| Compound | Symmetry | System | Functional | Result |
|---|---|---|---|---|
| AlAs5B2Ga2 | Cm | - | DFT (r2SCAN) | unit-cell parameter a 19.75 Å; unit-cell parameter b 3.740 Å; lattice parameter c 5.296 Å |
| AgGaTe4Zn2 | Pm | - | hybrid DFT (HSE06) | ΔEf -0.43 eV/atom |
| SiGeO4 | I-4 | - | hybrid DFT (HSE06) | threshold energy for strong absorption (10 per micrometer) 7.953 eV; R at 589 nm 3.686 %; real part of the complex refractive index at 589 nm 1.475; k at 589 nm 0.000; real part of the complex refractive index at 193 nm 1.604 |
| CdNa2S4Sn | I-4 | point defect Ca_Na (site 2 of 2), 1 out of 8 | SevenNet-0 (machine-learned potential) | substitutional energy -1.81 eV |